{"compound": "CoIr2S5", "space_group": "C2/c", "method": "r²SCAN+rVV10", "E_form [eV per atom]": -0.43}
{"compound": "Ag₂CuF₆", "space_group": "P2/m", "method": "r²SCAN", "E_form [eV per atom]": -1.44}
{"compound": "MgPNS2", "space_group": "P-3", "method": "r²SCAN+rVV10", "E_form [eV per atom]": -0.76}
{"compound": "Sc6O5", "space_group": "Cmmm", "method": "r²SCAN", "E_form [eV per atom]": -2.85}